Computed values

compound & space group & system & functional & remark & result & experiment \\
\hline
γ-FeSi$_{2}$ & - & - & r2SCAN & - & lattice constant a 5.343 Å; density 4.877 g/cm³; mean distance to the nearest neighbour 2.314 Å; shortest distance between two atoms 2.314 Å & a = 5.43 Å (γ, cubic CaF2 type, metastable phase); FeSi2 (Cmce): density = 5.06 g/cm³ (X-ray) \\
In$_{3}$P$_{2}$Sb & No. 8 & Ga$_{\mathrm{In}}$ (site 1 of 6), 1 of 18 replaced & r2SCAN0 & doubtful & calculated widest gap near the Fermi level 0.953 eV; calculated gap between filled and empty levels 0.953 eV & - \\
FeCo$_{3}$PtNi$_{3}$ & No. 166 & Al$_{\mathrm{Fe}}$, 1 of 4 replaced & PBEsol & - & substitution energy -1.33 eV & - \\
(10-10)-oriented Ti$_{3}$Pd$_{4}$In$_{2}$ surface & No. 164 & 3.8 Å thick film & MACE-MPA-0 (machine-learned potential) & - & surface energy 1.34 J/m2 & - \\
(1 0 0)-oriented In$_{3}$BiTe$_{4}$ surface & No. 139 & 6.2 Å thick film & LDA & doubtful: it includes the strain energy of another functional's geometry & surface energy 0.28 J/m2 & - \\
(1 1 0)-oriented Fe$_{2}$HfF$_{8}$ surface & No. 121 & 10.4 Å thick film & HISS & - & calculated band gap 5.34 eV & - \\
SnPt$_{2}$Se$_{6}$ & - & isolated sheet & HSE06 & - & electron affinity 3.99 eV & - \\
Mg3Y3IrAgCu & P3 & neutral Mg-on-Y antisite, 27-atom cell & HISS & - & density of states within about 0.4 eV of the Fermi level 0.558 states/eV per atom & - \\
HgZnTe2 & I-42d & - & HSE06 & - & formation energy -0.45 eV/atom & - \\
Zr$_{2}$ZnN & No. 194 & - & r2SCAN+SOC & - & density of states within about 0.4 eV of the Fermi level 0.442 states/eV per atom & - \\
L12-ordered Fe$_{3}$Pt & - & Ga$_{\mathrm{Fe}}$, 1 of 24 replaced & PBEsol & - & lattice constant a 3.675 Å; mean distance from the doped site to its 12 nearest neighbours 2.623 Å; change in volume per atom 0.144 % & - \\
(0 0 1)-oriented K$_{2}$IrO$_{4}$ surface & No. 12 & 11.6 Å thick film & PBEsol & - & density of states within about 0.2 eV of the Fermi level 0.587 states/eV per atom; spin polarisation near the Fermi level 94.31 %; largest spin moment on one atom 0.359 μB & - \\
Ba2F5 & Ibam & - & r2SCAN & - & lattice constant a 6.948 Å; lattice constant b 13.71 Å; lattice constant c 4.946 Å & - \\
(0 1 0)-oriented La$_{2}$WN$_{4}$ surface & No. 70 & 8.0 Å thick film & HISS & - & electron affinity 2.96 eV & - \\
(0 0 1)-oriented PdNi$_{4}$S$_{8}$ surface & No. 216 & 14.2 Å thick film & r2SCAN & - & surface energy 0.42 J/m2 & - \\
Ca$_{2}$CuZn$_{4}$Ge$_{3}$ & No. 115 & V$_{\mathrm{Ge}}^{0}$ (4-fold site), 30-atom supercell & r2SCAN & - & density of states within about 0.4 eV of the Fermi level 0.315 states/eV per atom & - \\